DFT results

r2SCAN+rVV10 gives CuGeS$_{3}$ [P2$_{1}$/m] an averaged Cu self-IFC of 117 N/m, an averaged Ge self-IFC of 243 N/m and an averaged S self-IFC of 143 N/m.
r2SCAN+rVV10 predicts that rubidium terbium sulfide (RbTbS$_{2}$) [R$\bar{3}$m] has an averaged Rb self-IFC of 40 N/m, an averaged Tb self-IFC of 135 N/m and an averaged S self-IFC of 96 N/m.
r²SCAN predicts that copper phosphide (Cu$_{2}$P$_{7}$) [C2/m] has an averaged Cu self-IFC of 96 N/m and an averaged P self-IFC of 214 N/m.
r²SCAN predicts that ε-Cu$_{3}$Sb has an averaged Cu self-IFC of 63 N/m and an averaged Sb self-IFC of 105 N/m.